α-anhydrous zinc sulfate, +1.6% uniaxial strain along [010], other dimensions held; PBEsol; theoretical minimum direct band gap: 4.017 eV
Ga2AlAs2Sb [Imm2], -2.25% uniaxial strain along [100], other dimensions held; HSE06@PBE; theoretical minimum direct band gap: 1.086 eV